| Crystal | Space group | System | Theory | Result |
|---|---|---|---|---|
| rhombohedral Ba1 Fe2 La1 O6 | R-3 | - | DFT (r2SCAN) | density 6.64 g/cm³; energy above competing phases 10 meV/atom; cohesive energy 5.75 eV/atom; states at Fermi level 0.05 per eV per atom |
| Th3Bi4 | I-43d | - | DFT (r2SCAN) | density 11.28 g/cm³; energy above competing phases -90 meV/atom; cohesive energy 4.65 eV/atom |
| K2MoCl4 | I4/mmm | - | r²SCAN+rVV10 | density 2.68 g/cm³; energy above competing phases 40 meV/atom; cohesive energy 3.67 eV/atom |
| rhombohedral Co1 Cu1 Mn2 Sb2 | R3m | - | DFT (r2SCAN) | volume 17.4 Å³/atom |
| cubic Ni4 Sc1 Sn1 | F-43m | double counting: fixed, kelvin: 600 | PBEsol+DMFT at 600 K with a fixed double counting | magnetic ions' share of the states at the poorer edge of the gap by DMFT, taken as 0 if there is no gap or a wide band sets it 0.0 % |
| triclinic C1 Mn2 O6 Pb1 | P1 | - | a learned potential, harmonic, on a structure that the potential relaxed and DFT didn't | lowest optical phonon at Γ (negative if imaginary) by a learned potential 41 cm⁻¹; highest phonon at Γ without the LO shift by a learned potential 1481 cm⁻¹; lowest phonon among the waves that double the cell (negative if imaginary) by a learned potential 21 cm⁻¹; most imaginary phonon (negative, or 0 if there is none) by a learned potential 0 cm⁻¹; top of the phonon spectrum by a learned potential 1561 cm⁻¹; mean phonon frequency by a learned potential 435 cm⁻¹ |
| orthorhombic Al3 Sn3 Yb2 | Cmmm | - | DFT (r2SCAN) | formation energy -0.35 eV/atom |
| cubic Ba2 Lu1 O6 U1 | Fm-3m | - | r²SCAN+U | volume 16.3 Å³/atom |